LDA run on monoclinic ordered In₀.₂₅Ga₀.₂₅Al₀.₅ (Pm, monoclinic) (remark: doubtful: it includes the strain energy of another functional's geometry) finished: energy of mixing from GaAl and InAl in the Pm structure = 26.58 meV/atom